First-principles data

Task: estimate the r²SCAN+rVV10 result for the lithium strontium beryllium silicide LiSrBeSi [Cmcm].
Answer: formation enthalpy -0.07 eV atom⁻¹

Q: What does r²SCAN+rVV10 give for γ-GeTe [Pnma]?
A: The formation enthalpy is -0.03 eV atom⁻¹.
In experiments on GeTe (R3m), the formation enthalpy is -7.8 kcal/mol, or -0.169 eV/atom (298 K).

Task: estimate the r²SCAN result for HoTaF8 [Cccm].
Answer: formation enthalpy -3.86 eV atom⁻¹

Q: What does r²SCAN give for Y5Ga2Pb13 intermetallic [Pm] (no spin)?
A: The formation enthalpy is -0.37 eV atom⁻¹.

Task: estimate the r²SCAN+U result for the strontium magnesium manganese oxide SrMgMnO3 [Imm2].
Answer: formation enthalpy -2.65 eV atom⁻¹

Task: estimate the r²SCAN result for Si4B3O11N [P-6].
Answer: formation enthalpy -2.65 eV atom⁻¹

Q: What does optB86b-vdW give for La3TeI7 [P3m1]?
A: The formation enthalpy is -1.48 eV atom⁻¹.

Task: estimate the HSE06 result for Mg2AsN3 [Cmc21].
Answer: formation enthalpy -0.54 eV atom⁻¹